We ran GGA-PBEsol on the (11-20) surface of rhombohedral Hf2InC (R3m) (9.8 Å thick film) and found that its density of states within about 0.2 eV of the Fermi energy is 0.704 states/eV per atom.